Zn<sub>3</sub>NiMgLi [P6<sub>3</sub>mc] / HSE / density ρ 5.23 g/cm3 / signed distance to the hull of all other phases (positive above) 39 meV/atom
CdK<sub>2</sub>Te [Fm-3m] / r2SCAN+rVV10 / density ρ 3.75 g/cm3 / cohesive energy per atom 2.14 eV/atom
CuTmO<sub>2</sub> [P2/c] / r²SCAN / density ρ 7.98 g/cm3 / signed distance to the hull of all other phases (positive above) 48 meV/atom
RbInSe2 [I-42d] / r²SCAN / density ρ 4.34 g/cm3 / signed distance to the hull of all other phases (positive above) 48 meV/atom / cohesive energy per atom 3.13 eV/atom
SnGa<sub>6</sub>ZnAs<sub>8</sub> [F-43m] / r2SCAN+rVV10 / density ρ 5.40 g/cm3 / signed distance to the hull of all other phases (positive above) 17 meV/atom / cohesive energy per atom 3.37 eV/atom
AgBaTeF [P4/mmm] / r2SCAN+rVV10 / density ρ 6.51 g/cm3 / signed distance to the hull of all other phases (positive above) 42 meV/atom / cohesive energy per atom 4.37 eV/atom
Mo<sub>5</sub>In<sub>2</sub>O<sub>10</sub> [P-1] / r²SCAN / density ρ 7.01 g/cm3 / signed distance to the hull of all other phases (positive above) 3 meV/atom / cohesive energy per atom 5.47 eV/atom
ZnRb<sub>2</sub>Se<sub>2</sub> [Ibam] / r2SCAN+rVV10 / density ρ 4.16 g/cm3 / signed distance to the hull of all other phases (positive above) -48 meV/atom / cohesive energy per atom 2.97 eV/atom
Ru2GaAlGe [I4mm] / r²SCAN / density ρ 8.96 g/cm3 / signed distance to the hull of all other phases (positive above) 32 meV/atom / cohesive energy per atom 5.06 eV/atom / D(E<sub>F</sub>) 0.10 per eV per atom
Pb<sub>2</sub>WNb<sub>5</sub> [P4mm] / r²SCAN / density ρ 10.61 g/cm3 / cohesive energy per atom 5.59 eV/atom / D(E<sub>F</sub>) 1.016 per eV per atom
Na<sub>8</sub>Li<sub>2</sub>H(CH<sub>3</sub>)(CN<sub>2</sub>)<sub>4</sub> [P-1] / r2SCAN+rVV10 / density ρ 1.96 g/cm3 / signed distance to the hull of all other phases (positive above) 51 meV/atom / cohesive energy per atom 4.15 eV/atom
BiTi<sub>2</sub> [I4<sub>1</sub>/acd] / r²SCAN / density ρ 7.92 g/cm3 / signed distance to the hull of all other phases (positive above) 7 meV/atom / cohesive energy per atom 4.12 eV/atom / D(E<sub>F</sub>) 0.54 per eV per atom